First-principles data

When undoped Al2O3 (θ, C2/m) is measured, the band gap is 7.4 eV. Within r²SCAN+D3(BJ), H substituting for O (site 1 of 3) in theta-Al2O3 (space group C2/m) (4.17% H) is found to have a calculated widest DOS gap near the Fermi level E_F of 4.309 eV and a calculated ε(lowest unoccupied) − ε(highest occupied) of 1.298 eV.
S-site Br (site 1 of 2) in Pb5S2SeTe2 (space group Imm2) (doped with 25% bromine) was studied in rVV10, where its calculated widest DOS gap near the Fermi level E_F equals 0.260 eV and its calculated ε(lowest unoccupied) − ε(highest occupied) equals 0.000 eV.